When Cs2NaYH3F3 (R-3m) is calculated with r2SCAN, the volume is 20 Å³ per atom. We ran r2SCAN on LaNa6Sb3 (R-3m) and found that its magnetic moment is 0.0 μB per atom. We ran r2SCAN on B3GaHf3Pb (P321) and found that its formation energy is -0.7 eV per atom. When α-AlNaO2 is calculated with r2SCAN, the electronic permittivity by r2SCAN is 2.78. When the (001) surface of BaTiN2 (P4/nmm) is calculated with r2SCAN (remark: on (001), nearest to Ba and N), the barrier to splitting adsorbed H2 in r2SCAN is 0.09 eV and the transition-state energy for splitting H2 in r2SCAN is 0.00 eV. We ran r2SCAN on B7AsP6 (P3m1) and found that its formation energy is -0.4 eV per atom. When the (1-11) surface of GaAl3Te6 (P1) is calculated with r2SCAN+rVV10 (remark: may be polar), the surface energy is 0.5 J/m². We ran r2SCAN on Cs2P2S6(110) (Immm) and found that its ionization energy is 5.3 eV. When LaBiNiGeO6 (R3) is calculated with r2SCAN+U, the largest atomic moment is 1.70 μB, the magnetisation is 0.00 T and the lead of parallel spins over the best other order is -7 meV per magnetic atom. We ran r2SCAN+U on MgNi2O3 (Immm) and found that its largest atomic moment is 1.67 μB, its magnetisation is 0.00 T and its lead of parallel spins over the best other order is -79 meV per magnetic atom. When GeO4Ti (Cmmm) is calculated with r2SCAN+rVV10, the volume is 10 Å³ per atom. When As49Ir3La4Os12 (R-3) is calculated with PBEsol, the density is 9.38 g/cm³. When As4Ca2GeLi2Zn(001) (C2/m) is calculated with r2SCAN, the surface energy is 0.6 J/m². When Al2Ge3Ni6Zn3 (Ia-3) is calculated with r2SCAN, the shear modulus is 72 GPa and the Young's modulus is 187 GPa. When a neutral O vacancy (V_O) in MnO6Ta3 (Immm) (under oxygen-rich conditions) is calculated with r2SCAN, the formation energy is 4.1 eV. We ran r2SCAN (on a learned potential's structures, which DFT didn't relax again where its forces were small, with any size correction from that potential's own relaxations) on O4PaSm (R-3m) and found that its migration barrier for interstitial Cu along the easiest path is 1.70 eV.